Calculated properties

1. baddeleyite-type HfO2, oxygen-site sulfur neighboring an oxygen interstitial: HSE06 (remark: S_O–O_i(0) has rearranged away from the named sites) metastable transition level above valence band (+1/0) 2.33 eV, metastable transition level below conduction band (+1/0) 3.36 eV, metastable transition level above valence band (0/-1) 3.73 eV, metastable transition level below conduction band (0/-1) 1.96 eV